TiN(111), with a full layer of O in the places of the next N, recoil ejection of N from the surface, kick along the outward normal to the N atom, which has 6 N-Ti bonds to the surface and lies 2.18 Å below the highest atom, 0.93 nm² cell at 0 K
functional: r²SCAN
pre-kick mean N-Ti bond length to the surface: 2.13 Å
Bader charge on the kicked N atom before the kick: -1.75 e
average net atomic charge (Bader) per Ti atom bonded to it before the recoil is applied: 1.89 e